First-principles data

* orthorhombic barium yttrium scandium oxide BaYScO₄ in Pnma: r2SCAN meta-GGA energy above the convex hull 0.0 meV atom⁻¹, cohesion energy 6.70 eV per atom, volumetric mass density 5.44 g cm⁻³